DFT results

r²SCAN+rVV10 gives Cm$_{2}$SiAt$_{2}$ [P$\bar{3}$m1] a DOS at the Fermi level (SOC included) of 0.12 per eV per atom.